Computed values

DFT-r2SCAN gives K2ZrRe2N6 (space group C2/m) a formation enthalpy of -0.62 eV/atom.
DFT-r2SCAN gives RhCuS2 (space group P21/m) a formation enthalpy of -0.46 eV/atom.